First-principles data

[r2SCAN meta-GGA] Cs2BaZn4Ga4Sb8O32 (P-4, tetragonal): magnetic moment = 0.0 μB/atom
[HSE06 hybrid DFT] NaMnW2O8 (P-1, triclinic): calculated band gap = 3.0 eV
[r2SCAN meta-GGA] CsLa7Ge3Te5 (P2_1/m, monoclinic): bulk modulus = 45 GPa
[the study of a defect (r2SCAN, against HSE06's band edges)] monoclinic ZrO2, interstitial silver atom: mid-gap cost of interstitial Ag from its element = 3.94 eV
[r2SCAN meta-GGA] BiTi2O4 (C2/c): volume = 16 Å³/atom
[r2SCAN meta-GGA] MgTi5O10 (P21/m): formation energy = -3.3 eV/atom
[r2SCAN, against HSE06's band edges] NaLi3B4C4 (P-3m1, trigonal), interstitial hydrogen atom: defect's donor level, below the conduction-band bottom = 0.51 eV, defect's acceptor level, above the valence-band top = 1.27 eV, defect's deepest level, from the nearer band edge = 0.51 eV, formation energy of interstitial H⁺ at the valence-band top = 0.89 eV
[r2SCAN meta-GGA] SrLaAlTaO5N (Imm2, orthorhombic), (100)-oriented surface: ionization potential = 6.1 eV
[RPBE] Ta5Ag (Cmmm, orthorhombic), (110)-oriented surface: adsorption energy of O by RPBE = -2.64 eV
[r2SCAN meta-GGA] B2 ScCd: density = 5.99 g/cm³, energy above competing phases = -66 meV/atom, cohesive energy = 2.87 eV/atom, states at Fermi level = 0.81 per eV per atom
[r2SCAN meta-GGA] Y23Ir20 (P-3m1, trigonal): formation energy = -0.8 eV/atom
[HSEsol] Mg31SnTe24S8 (Cm, monoclinic): volume = 30 Å³/atom
[r2SCAN+rVV10] BaNb3Te3 (P2_1/m, monoclinic) (remark: the magnetic order is undecided): largest atomic moment = 0.27 μB, magnetisation = 0.00 T, size of the spin polarisation at Fermi level = 0.00 %, lead of parallel spins over the best other order = -3 meV per magnetic atom
[r2SCAN meta-GGA] Cu2O (Fd-3m, cubic): density = 3.24 g/cm³, energy above competing phases = 241 meV/atom, cohesive energy = 3.82 eV/atom [lab value: Cu2O (Pn-3m): cohesive energy 1094.4 kJ/mol, or 3.7809 eV per atom (standard enthalpy of atomisation at 298 K); Cu2O (cuprite, Pn-3m): density 6.14 g/cm³ (from specific gravity)]
[r2SCAN meta-GGA] Pd4SnSb3 (Imm2), (100) surface: surface energy = 0.9 J/m2
[HSE06 hybrid DFT] BaGe2O5 (Cmce, orthorhombic): calculated least direct gap = 3.91 eV
[r2SCAN meta-GGA] LaNi2Al3 (P6/mmm, hexagonal), (11-20)-oriented surface, NM calculation: work function = 3.8 eV
[r2SCAN meta-GGA] BaPtIn2 (Cmcm, orthorhombic), (041)-oriented surface: work function = 3.1 eV
[HSE06 hybrid DFT] MgNiIn4Al4F30 (P-1): calculated band gap = 3.4 eV
[DD-r2SCANH with spin-orbit coupling] alpha-BaHf(PO4)2: excess of the least direct gap over the band gap by DD-r2SCANH = 0.10 eV
[r2SCAN meta-GGA] ThRu3 (Pmma): magnetic moment = 0.0 μB/atom
[r2SCAN meta-GGA] Ni4VW3O16 (P2, monoclinic): shear modulus = 70 GPa, Young's modulus = 186 GPa
[r2SCAN+rVV10] CsLaTe4 (P4/nbm, tetragonal): formation energy = -1.2 eV/atom
[r2SCAN meta-GGA] LuHfTaN4 (P21/c), (001) surface: surface energy = 1.9 J/m2